First-principles data

Bi₄S₇Sn in #164
functional: r2SCAN+rVV10
lattice constant a: 4.027 Å
lattice constant c: 22.06 Å
density: 6.319 g/cm³
mean distance to the nearest neighbour: 2.784 Å
shortest distance from S to its first shell of neighbours: 2.723 Å
longest distance from S to its first shell of neighbours: 2.991 Å

Ag₂AlPd₂ in #139, +1.5% [100]/[001] shear strain
functional: r2SCAN meta-GGA
remark: without LO-TO splitting
top optical phonon: 333 cm-1

HgNa₂S₄Si in #121
functional: MACE-MPA-0 (machine-learned potential)
bulk modulus: 36 GPa

La₂RuTe in #166
functional: PET-OMat-S (machine-learned potential)
volume: 30.2 Å³/atom

BGa₂NP₂ in #8
functional: HSE06 hybrid DFT
remark: without LO-TO splitting
top optical phonon: 915 cm-1

ordered Al₂S₂Te₀.₅Se₀.₅ in #44
functional: GW (G₀W₀@r2SCAN)
calculated band gap: 4.25 eV

Au₂BaCu₃ in #191
functional: PET-OMat-S (machine-learned potential)
lowest optical phonon at the zone centre (negative if imaginary): 47.46 cm⁻¹

β-magnesium silicide, (111) biaxial strain, ε = +1%
functional: sX-LDA
calculated band gap: 0.22 eV
observed: unstrained Mg2Si (antifluorite, Fm-3m): band gap = 0.77 eV (0 K)